First-principles data

Formula, Symmetry, System, Method, Remark, Result, measured
Ag2BiF8, C2/m, -, rev-vdW-DF2, -, density of states within about 0.4 eV of the Fermi level 0.381 states/eV per atom, -
VMo3S2Se6, "Pm, no. 6", -1.2% biaxial strain in the (001) plane, r2SCAN+D3(BJ), -, "density of states within about 0.4 eV of the Fermi level 0.273 states/eV per atom; energy relative to the unstrained cell 3.900 meV/atom; mean in-plane stress, positive in tension -2.793 GPa", -
Pt5Cu7 intermetallic, "Cm, no. 8", -, vdW-DF-C09, -, density of states within about 0.4 eV of the Fermi level 0.632 states/eV per atom, -
Pt3V2S4Se6, "P3m1, no. 156", "+1.5% biaxial strain in the (0001) plane, other dimensions held", rev-vdW-DF2, -, "density of states within about 0.4 eV of the Fermi level 0.501 states/eV per atom; spin polarisation near the Fermi level 67.17 %; largest spin moment on one atom 1.376 μB; energy relative to the unstrained cell 4.741 meV/atom; mean in-plane stress, positive in tension 2.477 GPa", -
MnCo3Ga2 intermetallic, "P-3m1, no. 164", "+2.4% uniaxial strain along [1-100], other dimensions held", DFT-PBEsol, -, "density of states within about 0.4 eV of the Fermi level 0.681 states/eV per atom; largest spin moment on one atom 2.851 μB; energy relative to the unstrained cell 6.819 meV/atom; uniaxial stress, positive in tension 7.811 GPa", -
W3VMn8 intermetallic, "P3m1, no. 156", +2.4% biaxial strain in the (0001) plane, LAK, -, density of states within about 0.4 eV of the Fermi level 1.273 states/eV per atom, -
tantalum cobalt nickel silicide Ta2Co3NiSi6, "R3m, no. 160", -, LAK, -, density of states within about 0.4 eV of the Fermi level 0.312 states/eV per atom, -
Re2Ba6N6O, "R-3, no. 148", -, DFT-r2SCAN, -, density of states within about 0.4 eV of the Fermi level 0.480 states/eV per atom; spin polarisation near the Fermi level -10.59 %; largest spin moment on one atom 0.030 μB, -
MoGeO4, "Pmmm, no. 47", -, DFT-PBEsol, -, density of states within about 0.4 eV of the Fermi level 0.369 states/eV per atom; spin polarisation near the Fermi level 25.83 %; largest spin moment on one atom 0.579 μB, -
TaWZr2S8, P3m1, -, MS2, -, density of states within about 0.4 eV of the Fermi level 0.337 states/eV per atom, -
zirconium iridium silicide ZrIrSi, "Pnma, no. 62", -, r2SCAN+SOC, -, density of states within about 0.4 eV of the Fermi level 0.500 states/eV per atom; energy relative to the P-62m structure -37.68 meV/atom, -
strontium molybdenum oxide Sr2Mo3O8, "C2/m, no. 12", -, DFT-PBEsol, -, density of states within about 0.4 eV of the Fermi level 0.179 states/eV per atom, -
lithium scandium palladium germanide LiScPdGe, "P-43m, no. 215", -1% biaxial strain in the (111) plane, DFT-r2SCAN, "doubtful: the cells may differ in a second way, such as a distortion that only some of them made, so their differences needn't come from the stated change", density of states within about 0.4 eV of the Fermi level 0.439 states/eV per atom, -
Hf4CoNi3Si4, Pm, -, optB88-vdW, -, density of states within about 0.4 eV of the Fermi level 0.556 states/eV per atom, -
iron nickel palladium telluride Fe2NiPdTe8, "C2/m, no. 12", on the lattice of Fe2PdPtTe8, DFT-r2SCAN, -, density of states within about 0.4 eV of the Fermi level 0.521 states/eV per atom; spin polarisation near the Fermi level -26.11 %; largest spin moment on one atom 1.493 μB, -
MoTi2HfC2N2, "C2, no. 5", C2 order, DFT-r2SCAN, -, density of states within about 0.4 eV of the Fermi level 0.342 states/eV per atom; energy relative to the Imm2 order -8.759 meV/atom, -
chromium selenide CrSe, "I-4m2, no. 119", -, DFT-r2SCAN, -, density of states within about 0.4 eV of the Fermi level 0.303 states/eV per atom; largest spin moment on one atom 3.633 μB; orbital moment of the most magnetic element -0.008 μB, "CrSe (phase not stated): ordered moment 2.9 μB (for Cr, in the basal plane, only the component perpendicular to c; non-collinear umbrella structure, total moment is larger, neutron diffraction)"
CoNi4Fe3 intermetallic, "I4/mmm, no. 139", -, DFT-PBEsol, doubtful, density of states within about 0.4 eV of the Fermi level 0.821 states/eV per atom; spin polarisation near the Fermi level -36.75 %; largest spin moment on one atom 2.723 μB, -
lutetium tantalum oxide Lu6TaO12, "R-3, no. 148", -2% biaxial strain in the (0001) plane, optPBE-vdW, -, density of states within about 0.4 eV of the Fermi level 0.452 states/eV per atom, -
MnBa3Sb2O6, "P-3m1, no. 164", at 9 GPa, HLE17, -, density of states within about 0.4 eV of the Fermi level 0.192 states/eV per atom; spin polarisation near the Fermi level 19.03 %; largest spin moment on one atom 4.480 μB, -
CoIn3 intermetallic, "P4_2/mnm, no. 136", +2.25% uniaxial strain along [110], optPBE-vdW, "doubtful: the average over energy may be far from the value at the Fermi level itself, and can even change the other way", density of states within about 0.4 eV of the Fermi level 0.470 states/eV per atom, -
Ni5In2 intermetallic, "Cccm, no. 66", -, DFT-r2SCAN, -, density of states within about 0.4 eV of the Fermi level 0.947 states/eV per atom, -
Zr5Ti3Co2Ag6, I4mm, at 5 GPa, DFT-PBEsol, -, density of states within about 0.4 eV of the Fermi level 1.049 states/eV per atom; spin polarisation near the Fermi level 2.41 %; largest spin moment on one atom 0.462 μB, -
Co5NiAl6 intermetallic, "Cmmm, no. 65", -, DFT-r2SCAN, -, density of states within about 0.4 eV of the Fermi level 0.535 states/eV per atom, -